Computed values

When Mg3P2 (Ia-3) is measured, the formation enthalpy is -464 kJ/mol (298 K). At the PBE+D3(BJ) level, anti-bixbyite magnesium phosphide (remark: doubtful: it includes the strain energy of another functional's geometry) shows an energy of formation of -0.7 eV/atom. According to PBE, Sn₂Pt₂S₇Se in Cm, No. 8 has an energy of formation of -0.4 eV/atom. At the PBEsol level, ZrNiCu in P6̄2m, No. 189 (remark: doubtful: it includes the strain energy of another functional's geometry) shows an energy of formation of -0.3 eV/atom. At the PBE level, Ir2NiAgAl8 in C222 shows an energy of formation of -0.4 eV/atom. According to PBE+rVV10L, SnPtS4 in P3m1 has an energy of formation of -0.4 eV/atom. At the LDA level, Al₆N₅Sb in Cm, No. 8 (remark: doubtful: it includes the strain energy of another functional's geometry) shows an energy of formation of -1.1 eV/atom. At the LDA level, Cd₆Sn₂Se₇Te in Pm, No. 6 shows an energy of formation of -0.4 eV/atom. According to SevenNet-0 (machine-learned potential), NaFeSn in P6₃/mmc, No. 194 (remark: not the ground state) has an energy of formation of 0.3 eV/atom. According to PBE, TaNbO₅ in P1, No. 1 (P1 order with 67% unlike pairs) has an energy of formation of -2.8 eV/atom. At the PBEsol level, Au₂In in P6₃/mmc, No. 194 (remark: doubtful: it includes the strain energy of another functional's geometry) shows an energy of formation of -0.1 eV/atom. According to PBE, SnSiC2 in P-4m2 has an energy of formation of 0.5 eV/atom. According to LDA, CuGaS2 in Pmn21 has an energy of formation of -0.4 eV/atom. At the WC level, a 2D sheet of SnHgSeTe (remark: doubtful: it includes the strain energy of another functional's geometry) shows an energy of formation of -0.2 eV/atom. At the PBE level, Mg₆CdSn in P4/mmm, No. 123 shows an energy of formation of -0.1 eV/atom. According to r2SCAN, Al₃NSb₂ in P3m1, No. 156 has an energy of formation of -0.1 eV/atom. At the PBE level, SrAl₂HfO₆ in P4/mmm, No. 123 shows an energy of formation of -3.0 eV/atom.